DFT results

- Ni(111) with adsorbed CH3N(CH3)CH2CN(CH3)CH3: rev-vdW-DF2 (remark: this method missed its lab check) formation energy (against CH4(g), NH3(g) and H2(g)) 4.78 eV
- tungsten cobalt boride (W3CoB3) (Cmcm), relaxed using the r2SCAN functional, a the shortest axis and c the longest: HSE06 + Boltzmann transport with a constant mean free path (remark: not checked against measurements) transverse orbital magnetoresistance Δρ/ρ (averaged over three axes, with field times mean free path at 100 T nm) 4.6 %, transverse orbital magnetoresistance Δρ/ρ (averaged over three axes, with field times mean free path at 1000 T nm) 97 %, longitudinal orbital magnetoresistance Δρ/ρ (averaged over three axes, with field times mean free path at 100 T nm) 2.5 %, longitudinal orbital magnetoresistance Δρ/ρ (averaged over three axes, with field times mean free path at 1000 T nm) 35 %